| crystal | case | theory | remark | permanent energy change of the relaxed substrate and any sputtered or scattered species at rest, referenced to the unbombarded substrate and free projectile [eV] |
|---|---|---|---|---|
| bare monoclinic HfO2(-111) | one impact of a neutral 15 eV Ar atom, incident along the normal, aimed at a point 0.1 Å from the highest atom, which is O, on a line that passes 0.10 Å from O at the top and 1.82 Å from Hf 0.9 Å below the top, slab at 0 K | PBEsol on r2SCAN geometries | not checked against measurements; one trajectory, not a mean | 1.74 |
| NH2/NH-terminated amorphous Si3N4 after structural rearrangement | one impact of a neutral 25 eV Ar atom, incident along the normal, aimed at a point 0.1 Å from the highest Si atom, on a line that passes 0.60 Å from H 0.7 Å above the top and 0.66 Å from N at the top, slab at 0 K | r²SCAN | not checked against measurements; a longer run might end differently; one trajectory, not a mean; a learned potential made the glass | 3.47 |